DFT results

When La2Cr2CSi2 (I4/mmm) is calculated with PET-OMat-S (machine-learned potential), the lowest ω_opt(Γ) (< 0 if imaginary) is 110.4 cm⁻¹.